DFT (r2SCAN) run on orthorhombic Y2ScCu3Al3 (#38) finished: formation energy = -0.48 eV per atom
hybrid DFT (HSE06) run on Tl3TaS4 (Pmn21) finished: theoretical band gap = 2.72 eV [lab value: Tl3TaS4 (I-43m): band gap 2.6 eV]